At the MS1 level, TiCrC in R3m shows a mean density of states in a window of roughly ±0.4 eV centred on EF of 0.826 states/eV per atom. At the BLYP level, the point defect As_Nb in A15 Nb3Te (8.33% As) shows a mean density of states in a window of roughly ±0.4 eV centred on EF of 0.712 states/eV per atom. At the r²SCAN level, the point defect v_Si⁰ (next to 2 Hf, 2 Si and 5 Ti) in HfTi3Si4 in Pmc21 (32-atom cell) shows a mean density of states in a window of roughly ±0.4 eV centred on EF of 0.500 states/eV per atom. At the HSE06+D3(BJ) level, MoVS3Te in P-6m2 shows a mean density of states in a window of roughly ±0.4 eV centred on EF of 0.140 states/eV per atom, a spin polarisation in the vicinity of the Fermi level of 31.40 % and a largest local magnetic moment (spin contribution) of 1.206 μB. At the HISS level, W3RhB3 in Cmcm shows a mean density of states in a window of roughly ±0.4 eV centred on EF of 0.301 states/eV per atom. According to PBEsol, the point defect Zr_Mo in Mo in Im-3m (1 in 32) has a mean density of states in a window of roughly ±0.4 eV centred on EF of 0.644 states/eV per atom. At the MS-PBEl level, the point defect N_i⁰ in Sc2Pd2Pb in P4/mbm (30-atom cell) shows a mean density of states in a window of roughly ±0.4 eV centred on EF of 0.505 states/eV per atom. At the rev-vdW-DF2 level, LaIrZn in Pnma shows a mean density of states in a window of roughly ±0.4 eV centred on EF of 0.513 states/eV per atom. At the HSE06 level, the point defect Ge_In in InBi in P-6m2 (1 in 18) (remark: doubtful: the cells may differ in a second way, such as a distortion that only some of them made, so their differences needn't come from the stated change) shows a mean density of states in a window of roughly ±0.4 eV centred on EF of 0.445 states/eV per atom. According to GFN1-xTB (tight binding), the point defect In_Nb (site 2 of 2) in NbSe2 in P63/mmc (1 in 12) (remark: doubtful: it relaxed to a cell whose proportions differ from the given one's by over 8%) has a mean density of states in a window of roughly ±0.4 eV centred on EF of 1.022 states/eV per atom. According to PBEsol, the point defect v_Ga⁰ in Sr3TaGa2O9 in P-3m1 (30-atom cell) has a mean density of states in a window of roughly ±0.4 eV centred on EF of 0.742 states/eV per atom. At the rev-vdW-DF2 level, the point defect Hf_Zr in ZrTiN in Pmmn (25% Hf) shows a mean density of states in a window of roughly ±0.4 eV centred on EF of 0.697 states/eV per atom. At the r²SCAN+SOC level, the point defect Si_Al (next to 6 Al, 2 Ir and 5 Pd) in IrPd3Al4 in R3 (1 in 16) shows a mean density of states in a window of roughly ±0.4 eV centred on EF of 0.342 states/eV per atom. According to r²SCAN+SOC, PtPd2Ag6 in C2/m has a mean density of states in a window of roughly ±0.4 eV centred on EF of 0.295 states/eV per atom. According to vdW-DF2, PtAgCu2 in I4/mmm has a mean density of states in a window of roughly ±0.4 eV centred on EF of 0.283 states/eV per atom. According to r²SCAN, the point defect B_N (site 5 of 5) in Hf6Zr2CN7 in Pmmm (1 in 14) has a mean density of states in a window of roughly ±0.4 eV centred on EF of 0.240 states/eV per atom.